## GaTi₆As [P6̄m2, No. 187], biaxially strained by +2% in the (0001) plane
DFT-PBEsol results
theoretical band gap: 0.00 eV

## KInF4 [I4/mcm]
DFT-PBE results
formation energy: -2.60 eV/atom

## NbAg7 [Im-3m]
DFT-r2SCAN results
formation energy: 0.40 eV/atom

## HgSrBaAs₂ [P3m1, No. 156]
DFT-PBEsol results
formation energy: -0.80 eV/atom